## Ge_3≡Ge• + OH near the GeO2/Ge(001) interface, distance from interface 1 into the Ge: 0.8 Å
DFT (r2SCAN) results
remark: one site in one model; the site was built around H, so may be tight; a lower structure may be missing; not checked against measurements
passivation reaction energy (exothermic negative), exchanging atoms with O2 and H2 gas molecules, Fermi level at mid-gap of germanium: -2.81 eV
passivation energy with H2O, releasing 1/2 H2 (negative if exothermic, Fermi level at Ge midgap): -0.32 eV